Computed values

* Sn$_{2}$Ca$_{3}$Sr (space group Pmc2$_{1}$): r2SCAN hole mass (along c) 0.20 m_e, hole mass (along b) 1.6 m_e, hole mass (along a) 2.0 m_e
* Nb$_{3}$AsS$_{3}$ (space group P6$_{3}$/m): r2SCAN nearest neighbours (Nb–S) 2.48 Å, nearest neighbours (Nb–As) 2.64 Å
* Pt$_{2}$NiCo (space group Cmmm): r2SCAN absorption of a small sphere in water (400 to 700 nm) 13 μm²/μm³, absorption of a small sphere in water (700 to 1350 nm) 3.6 μm²/μm³
* ZnAuRhSc (space group I-4m2): r2SCAN permittivity at 633 nm (ε1) 0.68, permittivity at 633 nm (ε2) 18
* MnSO4 (space group Cmcm): GW (G₀W₀@r²SCAN) theoretical band gap 7.10 eV
* SnAg$_{2}$CaSe$_{4}$ (space group I222): r²SCAN+rVV10 gap slope with pressure -174 meV/GPa, theoretical gap slope with log volume 5.36 eV, theoretical least direct gap slope with log volume 4.91 eV, hydrostatic bulk modulus 30.8 GPa
* Li2SbAsS4 (space group Imma): r²SCAN shifted to the HSE06 gap refractive index at long wavelengths 3.38, electronic permittivity 11.4, refractive index at 589 nm 4.29, birefringence at long wavelengths 0.091, birefringence at 589 nm 0.104, onset of direct absorption at 1 per μm 2.06 eV
* Cu$_{2}$PtPd$_{5}$ (space group Pbam): r2SCAN reflectance (450 nm) 65 %, reflectance (550 nm) 69 %, reflectance (633 nm) 71 %, reflectance (650 nm) 72 %